Simulation summary

[rev-vdW-DF2] dissociation of adsorbed SiH₄ into adsorbed SiH₃ and H on the Cl-covered, Si-terminated NiSi₂(111) surface (7.8 Cl nm⁻²), 1.15 nm² cell (remark: not checked against measurements; the surface itself rearranges; the layer rearranges into a higher form than its reference, and a lower one may exist): ΔE of reaction with adsorbates at infinite separation = 1.01 eV
[RPBE//rev-vdW-DF2] reaction HfCp2Cl2* + H* → HfCpCl2* + CpH* on Hf/N-terminated HfN(100) (remark: this method puts whole depositions too far uphill): ΔE of reaction with adsorbates at infinite separation = 0.09 eV
[rev-vdW-DF2] reaction ZrI₄* + AlH₂* → AlH₂I* + ZrI₃* on Al-terminated D023-ZrAl₃(110) (remark: this method puts whole depositions too far uphill): ΔE of reaction with adsorbates at infinite separation = 0.03 eV
[RPBE//rev-vdW-DF2] elementary step Pt(CH₃)₂(CO)* + * → Pt(CH₃)₂* + CO* on Pt(111) (remark: this method puts whole depositions too far uphill): ΔE of reaction with adsorbates at infinite separation = -0.26 eV
[r²SCAN+rVV10] TiO₂ (amorphous), reaction Ti-O + HBr → Ti-Br + H-O of one molecule with one Ti-O bond, at one 1.74 Å bond picked as typical, with the attacked Ti bonded to 6 O, and the leaving O to 2 Ti at an angle of 165° to the bond (remark: this method missed its lab check on reaction energies; a learned potential made the glass; other bonds change too; the search is unsure in glasses with a metal; the molecule splits at another bond first; the attacked bond doesn't fully break): overall reaction energy from the free gas molecule and guest-free glass to the product (negative if downhill) = 1.62 eV
[r²SCAN+rVV10//rev-vdW-DF2] surface reaction CH₃CH₂CHC* → CH₃CHCHC* + H* over θ-CuAl₂(101) (Al/Cu termination) (remark: not checked against measurements): ΔE of reaction with adsorbates at infinite separation = 0.10 eV
[optB88-vdW//rev-vdW-DF2] reaction Ni(CH2CHCH)(Cp)* → Ni(Cp)* + CH2CHCH* on Al-terminated NiAl(100) (remark: this method puts whole depositions too far uphill): ΔE of reaction with adsorbates at infinite separation = -0.91 eV
[RPBE//r²SCAN+rVV10] H/Ge(111) at a coverage of one H on every top-layer Ge atom, etch step (*Ge)SiF3 → *GeF + SiF2(g) (SiF2 leaving), 1.25 nm² cell (remark: not checked against measurements): energy change to the adsorbed products prior to desorption = 2.36 eV